{"compound": "Au(111)/Al0.67Sc0.33N(0001)/Pt(111) capacitor, listed top to bottom, with wurtzite Al0.67Sc0.33N, short-circuited", "system": "8 cation planes thick, ordered alloy with zigzag chains of the rarer cation, fcc Pt and fcc Au strained to fit the film, abrupt single-domain model, polarized toward the top interface, at the interface that the polarization points away from", "method": "r2SCAN+rVV10", "remark": "not checked against measurements", "areal density of contacts from the film's N to the electrode's Pt [per nm²]": 10.9, "shortest length of contacts from the film's N to the electrode's Pt [Å]": 2.09, "mean length of contacts from the film's N to the electrode's Pt [Å]": 2.13, "areal density of contacts from the film's Sc to the electrode's Pt [per nm²]": 14.5, "shortest length of contacts from the film's Sc to the electrode's Pt [Å]": 2.65, "mean length of contacts from the film's Sc to the electrode's Pt [Å]": 3.31}